Simulation summary

At the SevenNet-l3i5 (machine-learned potential) level, Ti2MoWCN (space group Imm2) (+1% biaxial strain in the (001) plane) shows a strain energy per atom of 3.187 meV/atom and an average in-plane stress (σxx + σyy)/2 (tensile > 0) of 3.975 GPa.
At the LAK level, Ag2Bi (space group P6/mmm) (remark: doubtful) shows a N(E) within ~0.2 eV of EF of 0.384 states/eV per atom.
At the DFT (LDA) level, MoSeO4 (space group P2/m) shows an atomic volume of 11 Å³ per atom.
According to DFT-PBEsol, WO3 (space group Pm-3m) (+1% biaxial strain in the (001) plane) has a strain energy per atom of 5.520 meV/atom and an average in-plane stress (σxx + σyy)/2 (tensile > 0) of 6.450 GPa.
According to r2SCAN+rVV10, TiRu3Al6 (space group Amm2) (-1% biaxial strain in the (010) plane) has a theoretical VBM–CBM gap of 0.0 eV.
At the EAM (force field) level, L10 NiFe (space group P4/mmm) (+3.6% shear strain between [110] and [001]) (remark: without LO-TO splitting) shows a highest optical phonon frequency at Γ of 540 cm⁻¹.
At the DFT-PBE level, CoNi3Ag2Sn2 (space group Pm) shows an atomic volume of 15 Å³ per atom.
According to PET-OMat-S (machine-learned potential), Ti2Si3C5 (space group P3m1) (remark: without LO-TO splitting) has a highest optical phonon frequency at Γ of 820 cm⁻¹.
According to DFT-PBE, RbPrV4P4 (space group P4/mmm) has an a-axis lattice constant of 3.842 Å and a lattice constant c of 13.15 Å.
At the HSE06@PBE level, CdSnO2 (space group P4/nmm) (at 3 GPa) shows a theoretical smallest valence-to-conduction band gap at the same k-point of 1.760 eV.
According to MACE-MPA-0 (machine-learned potential), Ti2MoRu (space group P4/mmm) has an atomic volume of 15 Å³ per atom.
According to DFT-r2SCAN, GaAl2Sb3 (space group I-4m2) has an elastic modulus C13 of 39.37 GPa, an elastic modulus C33 of 85.00 GPa, an elastic modulus C44 of 41.68 GPa, a ν (Hill average) of 0.250, a theoretical Vickers hardness (Hv, empirical model) of 5.007 GPa and a longitudinal wave speed cL in a polycrystal of 4.644 km/s.